Task: estimate the transition-state theory on HSE06-D3(BJ)//r²SCAN+rVV10 result for the reaction Ge2H6(g) → GeH3* + GeH3* (dissociative adsorption; the two halves go to facing atoms of two dimer rows) at whichever two nearby dimer atoms give the lowest path (bare Si and bare Si) on clean silicon (001) 2×1 surface under an equibiaxial in-plane strain of +1.5% (2.44 nm² surface cell) (remark: r2SCAN+rVV10 missed its lab check on barriers; a barrierless path may exist; a spin crossing wasn't calculated; the path was followed in a higher electronic state).
Answer: log10(rate/s⁻¹) per free site from the gas at 1 Torr, 400 °C 3.5, log10(rate/s⁻¹) per free site from the gas at 1 Torr, 600 °C 3.3, log10(rate/s⁻¹) per free site from the gas at 1 Torr, 800 °C 3.2, log10(rate/s⁻¹) per free site from the gas at 1 Torr, 1000 °C 3.1, log10 of the rate constant in s⁻¹ from the adsorbed state at 400 °C 9.8 and log10 of the rate constant in s⁻¹ from the adsorbed state at 600 °C 10.4

Task: estimate the transition-state theory on HSE06-D3(BJ)//r²SCAN+rVV10 with a CCSD(T) cluster correction result for the etch step (*O)3SiF + HCl(g) → (*O)2SiClF + *OH (HCl breaking the Si-O back bond) on SiO2 (amorphous, free surface OH: 1.4 nm⁻²) (fourfold-coordinated Si, initially 1.58 Å from F and 1.62/1.64/1.66 Å from its O neighbors, 1.66 Å bond dissociates, 1.45 nm² simulation cell) (remark: r2SCAN+rVV10 missed its lab check on barriers; one patch of a glass that a learned potential made; one site of one small amorphous model; the surface is metastable, as it has a lower form).
Answer: log10(r/s⁻¹) for barrier crossing per vacant site from the gas at 1 Torr and 25 °C -11.8, log10(r/s⁻¹) for barrier crossing per vacant site from the gas at 1 Torr and 250 °C -5.8, log10(r/s⁻¹) for barrier crossing per vacant site from the gas at 1 Torr and 600 °C -2.5, log10 of the rate constant in s⁻¹ for reaction from the adsorbed state at 25 °C -6.8, log10 of the rate constant in s⁻¹ for reaction from the adsorbed state at 250 °C 1.0 and log10 of the rate constant in s⁻¹ for reaction from the adsorbed state at 600 °C 5.1

Q: What does transition-state theory on r²SCAN+rVV10 give for the reaction Si2H6(g) → SiH3* + SiH3* (dissociative adsorption; the two halves go to neighbouring atoms of two dimers in one row) at whichever two nearby dimer atoms give the lowest path (bare Ge and bare Ge) on clean Si(001)-2x1 surface whose first and second atomic layers are Ge (2.36 nm² surface cell) (remark: this method missed its lab check on barriers)?
A: The log10(rate/s⁻¹) per free site from the gas at 1 Torr, 400 °C is -1.6, the log10(rate/s⁻¹) per free site from the gas at 1 Torr, 600 °C is -0.9, the log10(rate/s⁻¹) per free site from the gas at 1 Torr, 800 °C is -0.4, the log10(rate/s⁻¹) per free site from the gas at 1 Torr, 1000 °C is 0.0, the log10 of the rate constant in s⁻¹ from the adsorbed state at 400 °C is 5.1 and the log10 of the rate constant in s⁻¹ from the adsorbed state at 600 °C is 6.6.